Calculated properties

Q: What does HISS give for Al on Ga's site near the interface of amorphous SiO2 on β-Ga2O3(-201) (β-Ga2O3, 2.5 Å from interface 1) (remark: one site in one model; a metastable level in HSE06; the same calculation in HSE06 missed its lab check)?
A: The ε(+1/0) above the β-Ga2O3 valence band maximum is 1.35 eV.